DFT (PBEsol) run on tetragonal Ba2SbBr (P4/mmm) finished: volume per atom = 39.7 A^3/atom
vdW-DF-C09 run on tetragonal Ti-Pd-Zn compound TiPd3Zn2 (P4/mmm) finished: total magnetic moment per atom = 0.01 μ_B/atom